According to r²SCAN, substitutional Mg on the Si site at the 30° Shockley partial dislocation in cubic Si (Fd-3m) (Burgers vector 1/6⟨112⟩, line along ⟨110⟩, glide plane (111), core structure: glide set, with its core atoms paired along the line, one defect per 15.4 Å of line) has a distance between Mg and its closest neighboring atom at the core, charge 0 of 2.51 Å, a Löwdin atomic charge of Mg at the dislocation core (defect charge state 0) of 1.37 e, a distance from the dislocation core center to the most stable site, q = 0 of 1.9 Å and a percentage excess in Voronoi volume, in the pristine core, at its preferred site in charge state 0 of 8.2 %.